Simulation summary

Na2PdTe2 (Cmc21) by r2SCAN+rVV10 → nearest neighbours (Pd–Te) 2.65 Å, nearest neighbours (Na–Te) 3.11 Å
CaMg4Ge3 (P4/mmm) by r2SCAN → nearest neighbours (Ge–Ge) 2.50 Å, nearest neighbours (Mg–Ge) 2.71 Å, nearest neighbours (Ca–Ge) 3.40 Å